- gaseous Ru(EtCp), name: (ethylcyclopentadienyl)ruthenium: r2SCAN-D4//ωB97X-D3(BJ) vertical ionization energy 5.56 eV
- gas-phase reaction AuMe3(C2H4) → AuMe3 + C2H4: a collision-limit estimate on CCSD(T)//PBE0-D3(BJ) (remark: not checked against measurements) log10 of an upper bound on the high-pressure rate constant in s⁻¹ (200 °C) 11.0, log10 of an upper bound on the high-pressure rate constant in s⁻¹ (300 °C) 12.4
- hexagonal La2O3 [P-3m1, trigonal], Sb_{La} defect: r2SCAN with HSE06 band edges (remark: a further charge may be stable) highest stable charge 2 e, lowest stable charge 0.00 e
- atomic H adsorbed on Co(0001), with a full layer of H in fcc hollows, surface concentration 1.19E14 cm-2: RPBE shortest bond from adsorbate H to surface Co 1.74 Å
- HF adsorbate on a bare β-Si3N4(10-10) slab, coverage 0.76 per nm², reacted: split into F (on Si) and H (on N), 1 F-H bond opened: r2SCAN+rVV10 (remark: not checked against measurements; other products may be lower) reactive adsorption energy from the gas (negative if exothermic) -4.78 eV
- Ru(0001), with a quarter layer of O in hcp hollows (2×2), C atom (bonded to 3 H and C; 1.6 Å above the adsorbate-free surface's top heavy atom) of intact adsorbed C2H6, coverage 0.99 per nm²: PBEsol ΔSCF on r2SCAN+rVV10 geometries (remark: not checked against measurements) core-level C 1s binding-energy shift (relative to C bonded to 3 H and C in gaseous C2H6, after adding the adsorbate-free surface's work function) -1.43 eV
- the gas-phase insertion GaF3 + SiCl2 → Ga(SiCl2F)F2: collision theory for hard spheres 5 Å across (remark: not checked against measurements; no saddle was found, and the real rate may be far lower; may be far slower at low pressure) log10 of an upper bound on the rate constant in cm³ molecule⁻¹ s⁻¹ (100 °C, high-pressure limit) -9.5, log10 of an upper bound on the rate constant in cm³ molecule⁻¹ s⁻¹ (200 °C, high-pressure limit) -9.5, log10 of an upper bound on the rate constant in cm³ molecule⁻¹ s⁻¹ (300 °C, high-pressure limit) -9.4, log10 of an upper bound on the rate constant in cm³ molecule⁻¹ s⁻¹ (400 °C, high-pressure limit) -9.4
- low quartz (SiO2), H_{i} defect, charge +1, C1 symmetry, local vibrational mode: the highest of 2, mainly a stretch of O-H: r2SCAN meta-GGA (remark: may depend on the cell's size and k-points; rough, as the stretch pulls hard on its neighbours) isotope shift of the harmonic wavenumber (D in place of the defect's H) -861.4 cm-1, harmonic H/D wavenumber ratio (D in place of the defect's H) 1.371, isotope shift of the harmonic wavenumber (¹⁸O in place of ¹⁶O at an O 1.00 Å from the defect's H) -10.8 cm-1
- CHCHCHCHCHO* + O* → CHCHCHCHCO* + OH* on Rh(111): harmonic transition-state theory on optB88-vdW//rev-vdW-DF2 (remark: the same calculation in rev-vdW-DF2 missed its lab check on barriers; a lower path, on which other bonds change too, may exist) log10 of the forward rate constant in s⁻¹ (200 °C, per site at unit coverages) -3.5, log10 of the forward rate constant in s⁻¹ (300 °C, per site at unit coverages) -0.5, log10 of the forward rate constant in s⁻¹ (400 °C, per site at unit coverages) 1.7, log10 of the backward rate constant in s⁻¹ (300 °C, per site at unit coverages) -2.0
- the gas-phase dissociative ionization e⁻ + SiH3(OSiMe3) → SiH2(OSiMe3) + H⁺ + 2 e⁻: r2SCAN-D4//ωB97X-D3(BJ) (remark: not checked against measurements) thermochemical threshold energy at 0 K 17.34 eV
- aqueous equilibrium [MoO3(H2SiO4)]²⁻ + H4SiO4 + H2O ⇌ [MoO3(H3SiO4)2(H2O)]²⁻, ligand, in any protonation state: silicate: LC-ωPBE-D3(BJ)/SMD//B3LYP-D4 with no outer waters (remark: not checked against measurements, and ωB97M-V/SMD's mean absolute error on binding constants is 8.1 log units) log10 of the equilibrium constant at 25 °C -2.9
- wurtzite GaN with Gd on 16.7% of the cation sites, (0001) film at +2% biaxial strain, one quasi-random Ga40Gd8N48 cell, single domain: DFT (PBEsol) (remark: not checked against measurements) elastic constant C11 248 GPa, elastic constant C12 105 GPa, elastic constant C13 98 GPa, elastic constant C33 246 GPa, elastic constant C44 76 GPa